Calculated properties

At the DFT (r2SCAN) level, the P_In–P_In complex in indium(III) phosphide (charge -2, C1 symmetry, local vibrational mode: the 9th highest of 10 found about its light atoms, shared by the defect's P and P, in a phonon gap) (remark: its lab check passed, but had no case like this; further local modes may be missing) shows a harmonic wavenumber of 222 cm-1.
At the B3LYP-D4/C-PCM with no outer waters level, the aqueous [Fe(C2H8N2)(OH)(H2O)3]⁺ ion (distorted octahedral, quintet, ligand bound by 2 amine N; ligand, in any protonation state: ethylenediamine) shows a O-H bond length of the most positive H of 0.970 Å, a zero-point energy of 518.9 kJ/mol and a coordination number of Fe of 6.
At the RPBE//rev-vdW-DF2 level, the reaction AlH(N(CH3)2)* → AlH* + N(CH3)2* on Al-terminated D023-ZrAl3(110) (remark: this method puts whole depositions too far uphill) shows a reaction energy (each species adsorbed separately) of -0.12 eV.
According to r²SCAN + T-matrix, a W_Ga center in gallium(III) nitride (charge state +1, 2 unpaired electrons) (remark: not checked against measurements; the defect's scattering is probably a little low; a charged defect's resonance can depend on the cell's size; leaves out scattering by the defect's spin or reorientation) has a lowest resonant phonon-scattering frequency (sharp or broad, from the scattering phase shifts) of 2.5 THz.
According to PW6B95-D3(BJ)//ωB97X-D3(BJ), the product complex of the gas-phase ligand exchange ReF6 + AlH3 → ReHF5 + AlH2F (doublet) (remark: not checked against measurements; strong spin-orbit coupling is left out) has an enthalpy at 298 K relative to the separated reactants of -218.0 kJ/mol.
At the DD-PBE0 on HSE06 geometries level, the Ca_Al–O_N complex in aluminum nitride (charge +1, spin 1/2, about C1 symmetry, nucleus: N with 4 Al at 1.86 to 1.90 Å, 2.8 Å from the atom with the most spin) shows an isotropic ¹⁴N hyperfine coupling a of 3.88 MHz, an axial ¹⁴N hyperfine coupling b (A∥ = a + 2b) of 3.52 MHz, a quadrupole coupling eQVzz/h of ¹⁴N of 0.18 MHz and a net spin on the atom (in its Voronoi cell) of 0.061 electrons.
According to RPBE//rev-vdW-DF2, the reaction BHOC(CH3)(CHC(CH3)(O))* → BOC(CH3)(CHC(CH3)(O))* + H* on Mo(111) (remark: not checked against measurements) has a reaction energy (each species adsorbed separately) of -0.13 eV.
At the PBEsol on HSE06 geometries level, the Ti_Zr–F_i complex in monoclinic zirconium dioxide in P21/c, no. 14 (charge -2, spin 1/2, about C1 symmetry, nucleus: Zr with 7 O at 2.08 to 2.25 Å, 3.39 Å from the atom with the most spin) (remark: not checked against measurements) shows a quadrupole coupling eQVzz/h of ⁹¹Zr of -23.6 MHz.
At the r²SCAN+rVV10 level, tetragonal (P4mm) BaTiO3(001) sandwiched between short-circuited Al(001) electrodes (17 cation planes thick, ending in BaO, fcc Al strained to fit the film, started as one domain, polarity named as it started) (remark: the same calculation in HSE06 missed its lab check; the film split into two opposed domains, so its polarization and field are only means; an electrode reconstructed; sensitive to spin; carriers spilled into the film in r2SCAN+rVV10, so barriers and fields reflect a pinned band edge, not the interface; rough, as the potential in the film isn't linear) shows an electron barrier (interface that the polarization points away from) of -0.38 eV, an electron barrier (interface that the polarization points toward) of -0.40 eV, a hole barrier (interface that the polarization points away from) of 2.56 eV and a hole barrier (interface that the polarization points toward) of 2.57 eV.
According to PBEsol on HSE06 geometries, the Ta_Hf–Y_Hf complex in monoclinic hafnia (charge -1, spin 1/2, about C1 symmetry, nucleus: Ta with 7 O at 2.00 to 2.24 Å, part of the defect and with the most spin) (remark: transition-metal guests' couplings missed their lab check; much of the isotropic part may be the PAW potential's error; the PAW potential made test molecules' isotropic parts too large; the orbital term is left out, and may be large; the isotropic part lacks core polarization) has an isotropic ¹⁸¹Ta hyperfine coupling a of -266 MHz.
According to ωB97M-V/SMD//B3LYP-D4 with no outer waters and a literature proton hydration energy, the acid–base equilibrium [Fe(C3H4N2)2(H2O)4]³⁺ ⇌ H⁺ + [Fe(C3H4N2)2(OH)(H2O)3]²⁺ in aqueous medium (ligand, in any protonation state: imidazole) (remark: this method missed its lab check; the method's mean absolute error on like measurements is 4.1 log units) has a pKa at 25 °C of -5.2 and a standard Gibbs energy of reaction at 25 °C of -29.9 kJ/mol.
According to DD-PBE0 on HSE06 geometries, the Ge_La–Si_La complex in A-type lanthana (charge -1, spin 1/2, about C1 symmetry, nucleus: Ge with 2 O at 1.91 to 1.95 Å, part of the defect and with the most spin) (remark: this charge is never the stable one; the isotropic part lacks core polarization) has an isotropic ⁷³Ge hyperfine coupling a of 34.7 MHz and an axial ⁷³Ge hyperfine coupling b (A∥ = a + 2b) of -26.5 MHz.
At the ωB97M-V/SMD//B3LYP-D4 level, the fourth transition state in the aqueous cleavage of the Ge-N bond of GeF3-NHGe(OH)3 (a cluster model of the oxidised surface of a nitride of Ge) by HF2⁻ (3 further explicit waters, etchant at 1 mol/L, associative path; at this point: Ge-F forms and H transfer) shows a Ge-N Wiberg bond order (bond to the leaving group) of 0.55, an intrinsic atomic orbital charge on the central Ge of 1.84 e, an intrinsic atomic orbital charge on the leaving N of -0.88 e and a Ge-F Wiberg bond order (forming bond) of 0.05.
At the RPBE//rev-vdW-DF2 level, cyclo[CCHCHCHCH] adsorbed on Si-terminated MnP-type RhSi(011) (axes b < a < c) precovered with 12.6 Si per nm² (lateral cell area: 1.58 nm²) (remark: the same calculation in rev-vdW-DF2 missed its lab check on clean surfaces; the surface itself rearranges; the search may have missed a lower arrangement of the layer) shows a formation energy (against CH4(g) and H2(g)) of 6.65 eV and a change in adsorption energy from the clean surface (positive if weaker) of -0.41 eV.
According to DFT (r2SCAN), the V_As–H_i complex in cubic boron arsenide (charge +1, C3v symmetry, local vibrational mode: the 3rd highest of 3 found about its light atoms, mostly of atoms other than the defect's H, in a phonon gap) (remark: its lab check passed, but had no case like this) has a harmonic wavenumber of 498 cm-1, a harmonic wavenumber (64-site cell, one k-point) of 504 cm-1, a harmonic wavenumber (D in place of the defect's H) of 481 cm-1 and a harmonic wavenumber (¹⁰B in place of ¹¹B at a B 1.20 Å from the defect's H) of 517 cm-1.
At the DFT (r2SCAN) level, barium fluoride (100) in Fm-3m, no. 225 (fluorite-type structure, 15.5 Å slab, relaxed in the 1×1 cell, a cut that shares one atomic plane's atoms between the two sides, with F outermost on both sides, for the outermost F atom) shows an outward displacement from the bulk site of -0.55 Å, a lateral displacement from the bulk site of 0.96 Å, a Bader charge of -0.86 e and a shortest F-Ba distance of 2.551 Å.
According to DFT (r2SCAN), an H atom (no metal; nearest O at 2.62 and 2.70 Å; H at 0.746 Å) at an O vacancy with two H 2.3 and 2.4 Å away (charge +1; as H2; the missing O was bonded to 3 Ga; the metals nearest to the vacant site are Ga at 1.7 Å, Ga at 2.6 Å, Ga at 2.8 Å, Ga at 2.9 Å and Ga at 3.4 Å) in amorphous Ga-Zn-O with Ga:Zn = 5:1 (remark: not checked against measurements; a learned potential made the glass; this form is never the stable one in HSE06) has an isotropic ¹H hyperfine coupling of 12 MHz, a principal ¹H hyperfine value (smallest in size) of 10.1 MHz, a principal ¹H hyperfine value (middle in size) of 10.8 MHz and a principal ¹H hyperfine value (largest in size) of 15.0 MHz.
At the DFT (PBEsol) level, the band of the antisymmetric deformation of CH3 bonded to N (11 modes per cell) at the reacting site after the step Mg-O-H* + Hf(NMe2)4 → Mg-O-Hf(NMe2)3* + HNMe2 (earlier: MgCp2 binds at O-H and loses Cp as CpH, then H2O replaces the grafted group's Cp with OH, releasing CpH) on α-cristobalite SiO2(101) with 4.9 single silanols per nm² (1.6 nm² cell) (remark: such values missed their lab check in r2SCAN+rVV10; the product may have lower forms) shows a harmonic wavenumber (intensity-weighted mean) of 1416 cm-1.
At the DFT (r2SCAN) level, a Cu_Zr center in zircon-type ZrSiO4 shows a distance from the Cu atom to its nearest neighbour, O (charge +1) of 1.95 Å, a displacement of the Cu atom from the lattice site (charge +1) of 0.43 Å, a distance from the Cu atom to its nearest neighbour, O (charge -1) of 2.02 Å, a displacement of the Cu atom from the lattice site (charge -1) of 0.37 Å, a distance from the Cu atom to its nearest neighbour, O (charge -2) of 2.05 Å and a displacement of the Cu atom from the lattice site (charge -2) of 0.13 Å.
According to r²SCAN molecular dynamics, one impact of a neutral 25 eV Ar atom on clean amorphous Al2O3 surface (incidence ⊥ surface, O 0.83 Å off the incident axis at depth 1.5 Å, Al 1.21 Å off it at depth 1.9 Å, slab T = 0 K, depth from the top host atom (+ below, − above)) (remark: one trajectory, not a mean; a learned potential made the glass) has a kinetic energy of the slab (at 248.6 fs) of 6.81 eV.
According to HSE06 on r²SCAN geometries, an O atom (bonded to 2 In and 1 Ga at 1.87 to 2.15 Å) in amorphous In-Ga-O with In:Ga = 1:2 (quenched structure 8, no defects) (remark: such values missed their lab check; a learned potential made the glass) has a quadrupole coupling C_Q of ¹⁷O of 5.14 MHz.
According to hybrid DFT (HSE06), a Nb_Si center in 4H-silicon carbide (4H polytype, charge 0, spin 1/2, on the quasi-cubic site of Si, about C1 symmetry, nucleus: Si with 4 C at 1.85 to 1.89 Å, 3.11 Å from the atom with the most spin) (remark: not fully relaxed; the isotropic part lacks core polarization) has an isotropic ²⁹Si hyperfine coupling a of -45.0 MHz and an axial ²⁹Si hyperfine coupling b (A∥ = a + 2b) of -2.03 MHz.
At the PBE0-D3(BJ)/SMD//B3LYP-D4 with no outer waters level, the aqueous conversion of [Ru(NO3)2(H2O)4] (octahedral, singlet, ligand bound by 2 O) to [Ru(NO3)2(H2O)3] (octahedral, singlet, ligand bound by 3 O) (balanced by liquid water; ligand, in any protonation state: nitrate) (remark: not checked against measurements) shows a standard Gibbs energy change at 25 °C of 17.6 kJ/mol.
According to hybrid DFT (HSE06), an interfacial In dangling bond backed by two As and one O, with H added, in Al2O3 on In-terminated InAs(001) (site in InAs, distance to interface 2 = 0.5 Å, lower (001) face terminated by cations, next to Al2O3) (remark: one site in one model; a lower structure may be missing; not checked against measurements) has a binding energy (positive if bound) relative to a free H atom (charge 0 before and after) of 2.46 eV.